Calculated properties

Within r²SCAN, the C5 Ta4 Zr1(001) surface (space group I4/mmm, No. 139) (11.2 Å film) is found to have a work function Φ of 3.49 eV. Experimentally, Ta0.8Zr0.2C (alloy) has a work function of 4.01 eV (polycrystal, 1800 K, effective work function for A = 120 A/cm2/K2, vacuum hot-pressed, thermionic emission).

A (100)-cut slab of Ge1 S3 Sc4 (about 8 Å thick, with In for the outermost Sc) was studied in HSE06, where its work function Φ equals 3.68 eV.

Within PBEsol, a (100)-cut slab of Ag1 Pt2 Zn2 (about 7 Å thick (on the ordered crystal's own axes)) is found to have a work function Φ of 4.77 eV.

Within r²SCAN, the Pt1 Ta2(101) surface (space group I4/mmm, No. 139) (13.7 Å film) is found to have a work function Φ of 4.30 eV.

Within r²SCAN+D3(BJ), a 2D sheet of Ni1 S1 Se1 (space group R-3m, No. 166) (2 layers) is found to have a work function Φ of 5.14 eV.

Within HSE12, the Pd1 Rh2 Ru1(11-20) surface (space group R-3m, No. 166) (4.0 Å film) is found to have a work function Φ of 4.01 eV.

the Al1 Pd1 Rh1 Zn1(110) surface (space group P4mm, No. 99) (8.5 Å film) was studied in HSE06, where its work function Φ equals 4.74 eV.

The (100) surface of Ni4ZnAl (space group C2/m) (7.6 Å film) was studied in HISS, where its work function Φ equals 4.30 eV.

The (001) surface of Ti3Cu2Al4 (space group C2/m) (20.3 Å film) was studied in HSE06, where its work function Φ equals 4.22 eV.

Within r²SCAN, a (110)-cut slab of Se1 Zr3 (about 8 Å thick) is found to have a work function Φ of 3.23 eV.

Within PBEsol, Bi substituting for Sn in a sheet of Sn2GeS2Se4 (16.7% Bi) is found to have a work function Φ of 5.97 eV.

Within HSE06, the In6 Mg1 Sn2(11-20) surface (space group P-3m1, No. 164) (7.8 Å film) is found to have a work function Φ of 3.94 eV.

The (001) surface of ScPd4Au5 (space group P-1) (6.1 Å film) was studied in r²SCAN, where its work function Φ equals 5.01 eV.

A (100)-cut slab of RuB2 (ruthenium diboride) (about 10 Å thick) was studied in HSE06, where its work function Φ equals 5.05 eV.

Within HSE06, the Ba1 Ca1 Ga1(101) surface (space group P4/nmm, No. 129) (4.3 Å film) is found to have a work function Φ of 2.39 eV.

Within AM05, the (0001) facet of Mn3N2 (manganese(II) nitride) (space group R-3c, No. 167) (6.8 Å film) (remark: doubtful: the result may owe much to the strain of another method's geometry) is found to have a work function Φ of 4.91 eV.

The (110) surface of TaCoAl2 (space group P4/mmm) (10.0 Å film) was studied in PBEsol, where its work function Φ equals 4.48 eV.

the Au2 Ti1 Zn2(010) surface (space group Cmcm, No. 63) (8.6 Å film) was studied in vdW-DF-cx, where its work function Φ equals 3.74 eV.

the Hf1 Mo1 Ni1 Ti1(110) surface (space group P4mm, No. 99) (11.2 Å film) was studied in rev-vdW-DF2, where its work function Φ equals 4.40 eV.

Within vdW-DF3-opt1, a (110)-cut slab of Ge4 Mo1 Ti1 (about 8 Å thick (on the ordered crystal's own axes), with Si for the outermost Ge) is found to have a work function Φ of 4.48 eV.

Within PBEsol, the ordered W0.1Mo0.9(110) surface (space group P4/mmm, No. 123) (8.9 Å film) is found to have a work function Φ of 4.69 eV.

Within r²SCAN+SOC, the (100) surface of YAuCuSi2 (space group I-4m2) (8.1 Å film) is found to have a work function Φ of 4.08 eV.

the Ba1 Sc1 Zn2(110) surface (space group P4/mmm, No. 123) (7.5 Å film) was studied in EV93, where its work function Φ equals 2.46 eV.

Within PBEsol, a (100)-cut slab of B1 Fe1 Ir1 (about 8 Å thick (on the ordered crystal's own axes), with Ru for the outermost Fe) is found to have a work function Φ of 5.05 eV.

the Fe1 Mo1 V2(110) surface (space group Fm-3m, No. 225) (4.1 Å film) was studied in r²SCAN, where its work function Φ equals 4.47 eV.

A sheet of PtNb2Te6 (space group C2/m) (1 layer) was studied in vdW-DF-C09, where its work function Φ equals 4.75 eV.

Within HSE06, a neutral niobium vacancy (VNb) (6-fold site) in a sheet of C1 Nb2 S1 Se1 (35-atom cell) (remark: doubtful) is found to have a work function Φ of 5.39 eV.

Within LDA, the In2 Ta1 Ti1(110) surface (space group P4/mmm, No. 123) (8.3 Å film) is found to have a work function Φ of 4.30 eV.

A (100)-cut slab of Nb1 Rh5 (about 8 Å thick, with Ta for the outermost Nb) was studied in rMS-RPBEl, where its work function Φ equals 4.66 eV.

A (11-20)-cut slab of Ba1 Cu1 Ge1 Sr1 (about 9 Å thick (on the ordered crystal's own axes), with La for the outermost Ba) was studied in PBEsol, where its work function Φ equals 2.96 eV.

the Ga3 Pd1 Sn1(010) surface (space group P21/m, No. 11) (7.8 Å film) was studied in r²SCAN+SOC, where its work function Φ equals 4.29 eV.

Within LDA, the Cr2 Sc1 Te4(001) surface (space group C2/m, No. 12) (12.2 Å film) is found to have a work function Φ of 5.09 eV.